Compound  Symmetry  System  Functional  Remark  Result
ScMnAsO  P4/nmm  (001) plane strained biaxially by +0.5%  PBEsol+SOC  -  density of states within about 0.2 eV of the Fermi energy 0.507 states/eV per atom; maximum local spin moment 1.974 μ_B; magnitude of the largest atomic orbital magnetic moment 0.032 μ_B
Sc3RuAg2  P4/mmm  +1% uniaxial strain along [001]  HSE06  -  lowest ω_opt(Γ) (< 0 if imaginary) 76.56 1/cm
Cu₂PbGeCl₆  R3̄  -  r²SCAN+rVV10  -  E_f -0.9 eV/atom
InGa₃Sb₄  I4̄2m  -  LDA  -  atomic volume 29 A^3/atom
NiAu₃Al₈  Pm3̄m  -  r²SCAN+rVV10  -  atomic volume 17 A^3/atom
InScAl₆N₈  P3m1  -  PBEsol  -  E_f -1.2 eV/atom
Bi2InO4F  C2/m  -  TASK  -  calculated bandgap 3.5 eV
Cs₂KRbPt₂C₄  Cm  -  vdW-DF3-opt1  -  calculated bandgap 1.2 eV
Mg₂Pb₃  R3̄m  sheared by +1.2% between the [0001] and [112̄0] axes  r²SCAN  -  calculated bandgap 0.0 eV
strontium zincate  Cmcm  -  PBEsol  doubtful  reciprocal of the direction-averaged inverse hole effective mass 1.085 m_e
Au₂InGaTe₄  I4̄2m  -  LDA  -  E_f -0.2 eV/atom
CoAgTe₄  P2/m  external pressure of 1.5 GPa  r²SCAN  -  longest Co–neighbour distance in the first coordination sphere 2.583 angstrom; dilatation ΔV/V -4.043 %
SnHfV2S8  P2/m  on the lattice of SnHfNb2S8  rVV10  -  lowest ω_opt(Γ) (< 0 if imaginary) -148.9 1/cm
VSi2C3  P3m1  -  PBEsol+DMFT  -  maximum long-time d-shell magnetic moment in the paramagnetic phase 0.301 μ_B; largest instantaneous d-electron local moment 1.704 μ_B; quasiparticle mass renormalisation 1.237
Ni2In3  P-3m1  +1.6% uniaxial strain along [11-20]  MACE-MPA-0 (machine-learned potential)  without LO-TO splitting  highest optical phonon frequency at Γ 193 1/cm
Rb₂SCl₆  Fm3̄m  -  PET-MAD-S 1.6 (machine-learned potential)  -  Hill-averaged shear modulus GH 8.80 GPa; Young's modulus (Voigt–Reuss–Hill average) 22.03 GPa; C11 22.93 GPa; C12 10.67 GPa; C44 11.21 GPa; Poisson's ratio from the Hill-averaged bulk and shear moduli 0.251
CuAlTe2  P-4m2  -  r²SCAN  without LO-TO splitting  highest optical phonon frequency at Γ 347 1/cm
KSr₂O₆I  R3̄  (112̄0) plane strained biaxially by +0.75%  SevenNet-l3i5 (machine-learned potential)  -  strain energy per atom 0.484 meV atom⁻¹; mean in-plane stress (negative in compression) 0.640 GPa
LiTaOsSi  F4̄3m  -  WC  -  electron band mass 0.33 m_e
Cu₄Cd₂SiGeS₈  Pm  -  PET-OMat-S (machine-learned potential)  -  Hill-averaged shear modulus GH 26.92 GPa; Young's modulus (Voigt–Reuss–Hill average) 71.60 GPa; max. Γ phonon freq. (computed cell) 480.1 1/cm; E_mix (ref. Cu₂CdSiS₄ and Cu₂CdGeS₄, both Pmn21) 0.787 meV atom⁻¹; Poisson's ratio from the Hill-averaged bulk and shear moduli 0.330; polycrystalline longitudinal sound velocity 4.929 km/s
Pd₂InHf  Cmmm  -  MS0  -  atomic volume 18 A^3/atom
Nb₃SeTe₈  C2/m  sheared by +2.25% between the [100] and [010] axes  TM  -  density of states within about 0.4 eV of the Fermi energy 0.675 states/eV per atom
CsRb₂AuC₄N₄  Cc  -  HSE06  -  electron band mass 1.31 m_e
PdFeOTe  P4/nmm  -1% strain applied along the [110] axis  PBEsol  -  density of states within about 0.2 eV of the Fermi energy 0.794 states/eV per atom; spin polarization near EF -38.21 %; maximum local spin moment 2.705 μ_B; strain energy per atom 1.044 meV atom⁻¹; uniaxial tensile stress (negative in compression) -2.284 GPa